Calculated properties

At the r²SCAN level, a Si vacancy near the Al2O3/4H-SiC(0001) interface (5.9 Å into the 4H-SiC from interface 1, the Si face, (0001), of 4H-SiC against Al2O3, at a site bonded to 4 C) (remark: one site in one model; the defect moves or rebonds away from this site; the same calculation in HSE06 missed its lab check) shows a (+2/+1) charge transition level above the VBM of 4H-SiC of 0.96 eV, a (+1/0) charge transition level above the VBM of 4H-SiC of 1.65 eV and a (0/-1) charge transition level above the VBM of 4H-SiC of 1.21 eV.

According to HSE, H_i near SiO2/4H-SiC on the polar (0001) and (0001̄) faces (model 3) (4.9 Å into the 4H-SiC from interface 1, the Si face, (0001), of 4H-SiC against SiO2, bonded to 1 C + 1 Si at charge +1, bonded to 3 Si at charge -1) (remark: one site in one model; this method missed its lab check) has a (+1/-1) charge transition level above the VBM of 4H-SiC of 1.84 eV, an E_CBM − ε(+1/-1) in 4H-SiC of 1.30 eV, an ε(+1/-1) − E_VBM, a-SiO2 of 4.29 eV and a (+1/-1) charge transition level below the CBM of amorphous SiO2 of 3.18 eV.